Computed values

r2SCAN meta-GGA run on CaGe2O5 (space group P-1) (remark: no self-trapped carrier was found) finished: stabilization energy due to electron self-trapping = 0.00 eV, self-trapping energy EST of an electron polaron on a metal or metalloid atom = 0.00 eV
r2SCAN+D4 run on Y3N2 (space group P-3m1) finished: shear modulus = 57 GPa, elastic modulus = 145 GPa
r2SCAN+rVV10 run on CaMnC (space group P42/nnm) finished: mass per unit volume = 3.43 g/cm3, E_hull (compound itself excluded from the hull) = 210 meV per atom, crystal binding energy relative to isolated atoms = 4.42 eV/atom, Fermi-level density of states = 0.36 per eV per atom
GGA-PBEsol run on YWC2 (space group Pnma) finished: mean atomic volume = 12.7 Å^3/atom
an optimally tuned hybrid (PBE-based, with a spin-orbit correction) run on Rb2AgPS4 (space group P-1) finished: calculated smallest vertical gap minus fundamental gap at the optimally tuned hybrid level = 0.07 eV
r2SCAN meta-GGA run on InNbF6 (space group R-3) finished: mean atomic volume = 19.1 Å^3/atom
r2SCAN+rVV10 run on HfBeB4 (space group Cmmm) finished: magnetization M = 0.00 μ_B/atom
r2SCAN meta-GGA run on Ca12PbTi11(BO3)24 (space group P-1) finished: formation enthalpy = -2.99 eV/atom
optB86b-vdW run on La4Rh2Br3 (space group P-3m1) finished: interlayer sliding barrier = 1.14 meV/Å², sliding barrier ΔE_slide (larger value if there are two inequivalent gaps) = 1.14 meV/Å²
r2SCAN+rVV10 run on CuZn2InSe4 (space group I-42m) finished: formation enthalpy = -0.68 eV/atom
HSE06 hybrid DFT run on InGeSe (space group R-3m) finished: calculated band-gap energy = 0.78 eV
r2SCAN meta-GGA run on Pt7Sn8ReS8 (space group P1) finished: mass per unit volume = 9.72 g/cm3, E_hull (compound itself excluded from the hull) = 96 meV per atom, crystal binding energy relative to isolated atoms = 4.59 eV/atom
r2SCAN+rVV10 run on AgCNO (space group Cmcm) finished: mean atomic volume = 14.3 Å^3/atom
HSE06 hybrid DFT run on Bi3O4Cl (space group C2/c) finished: calculated minimum vertical gap between the valence and conduction bands = 3.63 eV
r2SCAN meta-GGA run on K2NaBP2 (space group C2/m) finished: magnetization M = 0.00 μ_B/atom
r2SCAN meta-GGA run on ScInSe2 (space group R-3m) finished: mass per unit volume = 5.17 g/cm3, E_hull (compound itself excluded from the hull) = 39 meV per atom, crystal binding energy relative to isolated atoms = 4.23 eV/atom